Q: What does SevenNet-0 (machine-learned potential) give for delafossite CuRhO2 (R-3m) (sheared by +1.5% between the [0001] and [1-100] axes)?
A: The energy difference ΔE with respect to the unstrained lattice is 0.165 meV/atom and the τ is 0.286 GPa.

Task: estimate the GGA-PBEsol result for In2B2P3As (Pm).
Answer: mean atomic volume 18 Å3/atom

Q: What does SevenNet-0 (machine-learned potential) give for InGa3P2Sb2 (R3m)?
A: The mean atomic volume is 27 Å3/atom.

Task: estimate the r²SCAN result for Ag5F3Cl2 (R-3m) (at 3 GPa).
Answer: mean atomic volume 16 Å3/atom

Task: estimate the HSE result for La2PbSnO6 (R-3) (+2% biaxial strain in the (0001) plane).
Answer: computed E_gap 3.3 eV

Q: What does GFN1-xTB (tight binding) give for zinc-blende SiGe (F-43m) (-0.75% biaxial strain in the (001) plane)?
A: The energy difference ΔE with respect to the unstrained lattice is 0.954 meV/atom and the average in-plane stress (σxx + σyy)/2 (tensile > 0) is -0.890 GPa.

Task: estimate the PBE+D3 result for Bi2Te (P-3m1) (fixed Bi2Se cell).
Answer: electronic density of states near the Fermi level (within about 0.4 eV) 0.423 states/eV per atom

Task: estimate the rSCAN result for ZrAs2 (Pnma) (sheared by +4.5% between the [100] and [010] axes).
Answer: computed E_gap 0.0 eV

Task: estimate the GLLB-SC result for Cd6S5Se (P3m1).
Answer: reciprocal of the direction-averaged inverse hole effective mass 0.476 m_e

Task: estimate the r²SCAN+rVV10 result for B2NP (Cm) (-1.2% uniaxial strain along [001]).
Answer: energy difference ΔE with respect to the unstrained lattice 2.023 meV/atom and σ (uniaxial, tension positive) -5.273 GPa

Task: estimate the GGA-PBEsol result for HfTaSi (Pnma).
Answer: volumetric mass density 12.46 g/cc, average distance from each atom to its closest neighbor 2.628 angstrom, length of lattice vector a 6.914 angstrom, cell length b 3.572 angstrom, unit-cell parameter c 8.362 angstrom and average Ta-site bond length (6 nearest neighbors) 2.668 angstrom

Task: estimate the PBE+D3(BJ) result for SiP2O7 (P63/m) (started as P63/m).
Answer: enthalpy of formation -2.1 eV per atom

Q: What does MACE-MPA-0 (machine-learned potential) give for FeMnCdPb (P4mm) (at 3 GPa)?
A: The mean atomic volume is 18 Å3/atom.

Q: What does SevenNet-0 (machine-learned potential) give for ordered W0.25Mo0.75C (Pmm2) ((001)-plane biaxial strain: +2.4%)?
A: The energy difference ΔE with respect to the unstrained lattice is 20.51 meV/atom and the average in-plane stress (σxx + σyy)/2 (tensile > 0) is 12.35 GPa.

Q: What does PET-OMat-S (machine-learned potential) give for RuFe3Si4 (R3)?
A: The elastic modulus C44 is 111.8 GPa, the Hill-averaged Poisson ratio is 0.263, the speed of sound (longitudinal, polycrystalline) is 7.323 km s⁻¹, the polycrystalline shear wave velocity is 4.151 km s⁻¹ and the elastic Debye temperature θD is 606.7 K.

Task: estimate the GW (G0W0@PBE) result for ordered CdS0.5Te0.5 (P-4m2) ((110)-plane biaxial strain: +1.5%).
Answer: computed E_gap 1.0 eV

Q: What does GGA-PBE give for PtAu (Fd-3m)?
A: The electronic density of states near the Fermi level (within about 0.4 eV) is 0.625 states/eV per atom.

Q: What does GFN1-xTB (tight binding) give for Ga2AlAs3 (I-4m2)?
A: The elastic Debye temperature θD is 290.4 K.

Q: What does HSE06@PBE give for cotunnite-type SrCl2?
A: The computed E_gap is 6.8 eV.
In experiments on SrCl2 (Fm-3m), the band gap is 7.5 eV.

Task: estimate the HSE06@PBE result for AlBN2 (Cm) (+1.6% biaxial (100) strain at constant perpendicular cell length).
Answer: computed E_gap 4.1 eV

Q: What does r²SCAN+SOC give for Zr2Ga6C (Fm-3m) (fixed Ti2Ga6C cell)?
A: The electronic density of states near the Fermi level (within about 0.2 eV) is 0.552 states/eV per atom.

Q: What does MACE-MPA-0 (machine-learned potential) give for Cd2ZnTe3 (I-4m2) ((001)-plane biaxial strain: -3%)?
A: The mean atomic volume is 33 Å3/atom.

Task: estimate the revTPSS result for LuScB2S6 (R-3) (remark: doubtful: the result may have an error that comes from the set-up or the analysis).
Answer: mean atomic volume 19 Å3/atom

Q: What does BLYP give for PdCoNi2 (F-43m)?
A: The magnetic moment is 0.9 Bohr magnetons per atom.